Calculated properties

When CsRbLi2Hg2S4 [Cmm2] is calculated with PBEsol, the K0 is 21 GPa. When ZnAl2SeTe3 [P1] (-1.5% uniaxial strain along [001]) is calculated with r2SCAN+SOC, the calculated band gap is 1.9 eV. We ran PBEsol on tetragonal Ti3NiRh2 [P4/mmm, no. 123] and found that its c33 is 242.9 GPa, its c44 is 57.20 GPa, its isotropic Poisson ratio (VRH) is 0.389, its longitudinal sound speed in the polycrystalline material is 5.697 km/s, its polycrystalline transverse sound velocity is 2.431 km/s and its θD from the mean sound velocity is 339.5 K. When tetragonal Nb2WAu2 [I4/mmm, no. 139] is calculated with LAK, the N(E) within ~0.2 eV of EF is 0.542 states/eV per atom. We ran PBEsol+D3(BJ) on trigonal HgGeS [P3m1, no. 156] (remark: doubtful: it includes the strain energy of another functional's geometry) and found that its ΔEf is -0.2 eV/atom. We ran HLE17 on monoclinic Si [C2/m, no. 12] (uniaxially strained by +2% along [100]) and found that its calculated direct band gap is 1.432 eV. In experiments on unstrained Si (phase not stated), the smallest direct gap is 3.4 eV (4 K). We ran LDA on In2Ga2AsP3 [C2] and found that its average volume per atom is 23 Å³/atom. When orthorhombic GaAlSe3 [Cmc2_1, no. 36] is calculated with rVV10, the calculated band gap is 1.3 eV. We ran r2SCAN on Ca2PH [P-3m1] (remark: without LO-TO splitting) and found that its top zone-centre optical mode is 564 cm^-1. We ran r2SCAN on monoclinic Pb3WO6 [C2/m, no. 12] and found that its calculated band gap is 1.9 eV. When hexagonal MnCuGa [P6_3/mmc, no. 194] (biaxially strained by +1.6% in the (11-20) plane) is calculated with r2SCAN (remark: without LO-TO splitting), the top zone-centre optical mode is 260 cm^-1. When LiSnP [P63mc] is calculated with LAK, the N(E) within ~0.2 eV of EF is 0.272 states/eV per atom. We ran PBEsol on cubic Nb6NiGa [Pm-3, no. 200] and found that its ΔEf is -0.1 eV/atom. When trigonal HfPt2Se3Te3 [P3m1, no. 156] is calculated with rVV10, the c33 is 41.19 GPa, the c44 is 20.63 GPa and the isotropic Poisson ratio (VRH) is 0.254. We ran AM05 on orthorhombic Ca3Sn2O7 [Cmmm, no. 65] and found that its calculated band gap is 2.1 eV. We ran PET-OMAD-S (machine-learned potential) on tetragonal Cu2IrZn [P4/mmm, no. 123] and found that its lowest optical-branch frequency at the BZ center (negative for an imaginary mode) is 124.2 cm^-1. When monoclinic CaP3 [C2/m, no. 12] is calculated with PET-OMat-S (machine-learned potential) (remark: without LO-TO splitting), the top zone-centre optical mode is 435 cm^-1. We ran GLLB-SC on monoclinic ordered SiTe0.5S1.5 [C2, no. 5] and found that its calculated band gap is 3.8 eV. We ran PBEsol on tetragonal ordered Cs1.5K0.5S [P-4m2, no. 115] and found that its mean long-wavelength refractive index is 1.885 and its optical birefringence (extraordinary minus ordinary) is 0.001. When cubic MnNiPtAl [F-43m, no. 216] is calculated with HSE06 (remark: doubtful: the run may have ended in a false, metastable or unconverged electronic or spin state; without LO-TO splitting), the top zone-centre optical mode is 274 cm^-1. We ran r2SCAN on monoclinic CsRbIn2Cl6 [Cm, no. 8] (remark: without LO-TO splitting) and found that its top zone-centre optical mode is 310 cm^-1. We ran r2SCAN on orthorhombic CdPbGeO4 [Pmc2_1, no. 26] and found that its N(E) within ~0.4 eV of EF is 0.097 states/eV per atom. When trigonal AgLi2LaP2 [P-3m1, no. 164] (at the lattice parameters of NaLi2LaP2) is calculated with HSE06, the mean nearest-neighbour distance is 2.690 Å and the ⟨dNN⟩ (Ag site, 12-fold coordination) is 2.859 Å. When hexagonal KHBr2 [P6_3/mmc, no. 194] is calculated with r2SCAN+D3(BJ), the effective mass of electrons is 0.43 mₑ.